Computed values

Task: estimate the rev-vdW-DF2 result for an yttrium dopant on a calcium site in rhombohedral ordered Ba₀.₅Ca₀.₅ (space group R3̄m) (substitution level 1/16).
Answer: substitution energy 0.72 eV

Task: estimate the r²SCAN result for monoclinic Cu₄Ag₂Al₉ (space group C2).
Answer: calculated density 5.391 g/cm³, average nearest-neighbor distance 2.594 Å, a-axis length 4.765 Å, lattice parameter b 13.46 Å, lattice parameter c 6.859 Å and β (conventional cell) 93.28 degrees

Q: What does HISS give for tetragonal Ir₅CoAl₄ (space group P4/mmm)?
A: The calculated VBM–CBM gap is 0.00 eV.

Task: estimate the DFT-LDA result for tetragonal RbAlF₂Cl₂ (space group P4/mmm).
Answer: volume 18.2 Å³ per atom

Q: What does BEEF-vdW give for monoclinic Nb₂Pt₂S₆TeSe (space group Cm)?
A: The volume is 21.6 Å³ per atom.

Task: estimate the GGA-PBEsol result for a neutral missing bismuth atom in tetragonal Au₂Ag₂SnBi (space group I4mm) (supercell size: 30 atoms, reference: pure elements).
Answer: formation energy 1.32 eV

Task: estimate the rev-vdW-DF2 result for monoclinic TiNbS₄ (space group P2/m).
Answer: mean density of states in a window of roughly ±0.4 eV centred on E_F 0.459 states/eV per atom and enthalpy of mixing ΔH_mix from the P3̄m1 end members TiS₂ and NbS₂ 1.014 meV/atom

Q: What does MACE-MPA-0 (machine-learned potential) give for tetragonal tristrontium aluminate (space group I4/mmm)?
A: The stiffness matrix element C44 is 69.64 GPa, the Poisson's ratio (Hill) is 0.255, the longitudinal wave speed c_L in a polycrystal is 6.735 km s⁻¹, the speed of sound (shear waves, polycrystal) is 3.861 km s⁻¹ and the Debye temperature Θ_D from the average sound velocity is 539.7 K.

Task: estimate the DFT-LDA result for the orthorhombic In₃AsS₂(100) surface (space group Immm) (thickness t = 7.9 Å) (remark: doubtful).
Answer: vacuum work function 4.81 eV

Task: estimate the vdW-DF result for tetragonal Ta₂NbAl₉ (space group I4/mmm).
Answer: mean density of states in a window of roughly ±0.4 eV centred on E_F 0.175 states/eV per atom

Task: estimate the HSE result for the monoclinic TaNi₄Ga(010) surface (space group C2/m) (thickness t = 7.8 Å) (remark: doubtful: it includes the strain energy of another functional's geometry).
Answer: specific surface energy 2.36 J m-2

Task: estimate the HSE result for a neutral missing manganese atom in rhombohedral Nb₂Mn₃Ge (space group R3̄m) (supercell size: 24 atoms, reference: pure elements) (remark: doubtful: it includes the strain energy of another functional's geometry).
Answer: formation energy -0.14 eV

Q: What does r²SCAN give for Ta2NbVO10 (space group Pm)?
A: The volume is 16.5 Å³ per atom.

Q: What does GGA-PBEsol give for a neutral missing zinc atom (next to 4 Te) in trigonal CdZn₃S₂Te₂ (space group P3m1) (32-atom supercell)?
A: The calculated maximum gap around the Fermi energy is 0.427 eV and the calculated HOMO-LUMO gap is 0.000 eV.

Q: What does LAK give for an arsenic dopant on a selenium site (4-fold site) in monoclinic CuBSe₂ (space group C2/m) (substitution level 1/16)?
A: The mean density of states in a window of roughly ±0.4 eV centred on E_F is 0.196 states/eV per atom.

Task: estimate the GGA-PBEsol result for a neutral missing hafnium atom in tetragonal HfZr₃NbN₅ (space group I4mm) (supercell size: 50 atoms, reference: pure elements) (remark: doubtful: the cells may differ in a second way, such as a distortion that only some of them made, so their differences needn't come from the stated change).
Answer: formation energy 2.67 eV

Q: What does HISS give for the rhombohedral BaPd₂Au(112̄0) surface (space group R3̄m) (thickness t = 6.9 Å)?
A: The calculated VBM–CBM gap is 0.00 eV.

Task: estimate the GGA-PBEsol result for a magnesium dopant on a cadmium site (site 4 of 6) in rhombohedral Cd₆HgSe₇ (space group R3m) (substitution level 1/18) (remark: doubtful: it relaxed to a cell whose proportions differ from the given one's by over 8%).
Answer: substitution energy -1.27 eV

Task: estimate the GGA-PBEsol result for the tetragonal Cr₅Al(101) surface (space group P4/mmm) (thickness t = 5.5 Å) (remark: doubtful).
Answer: mean density of states in a window of roughly ±0.2 eV centred on E_F 0.949 states/eV per atom, spin polarisation near the Fermi level -7.09 % and max. atomic spin moment m_s 2.320 Bohr magnetons

Q: What does GGA-PBEsol give for monoclinic PbSn₅Se₂S₄ (space group C2)?
A: The average distance from Se to its 6 nearest neighbors is 2.959 Å and the average distance from S to its 6 nearest neighbors is 2.900 Å.

Task: estimate the HSE06+D3(BJ) result for a selenium dopant on a sulfur site (site 2 of 4) in monoclinic NbW₃S₄Te₄ (space group Pm) (substitution level 1/8) (remark: doubtful: the cells may differ in a second way, such as a distortion that only some of them made, so their differences needn't come from the stated change).
Answer: mean density of states in a window of roughly ±0.4 eV centred on E_F 0.236 states/eV per atom

Task: estimate the HSE result for a neutral Ga-on-Ag antisite in Au5AgGa (space group P4/mmm) (28-atom cell, from the pure elements) (remark: doubtful: it includes the strain energy of another functional's geometry).
Answer: formation energy -0.04 eV

Task: estimate the r²SCAN result for the (100) surface of CdZn2STe2 (space group Imm2) (12.6 Å film).
Answer: CBM depth below vacuum 3.72 eV

Task: estimate the PBEsol+D3 result for the rhombohedral cesium hexafluorobromate(112̄0) surface (space group R3̄m) (thickness t = 14.4 Å) (remark: doubtful: it includes the strain energy of another functional's geometry).
Answer: specific surface energy 0.24 J m-2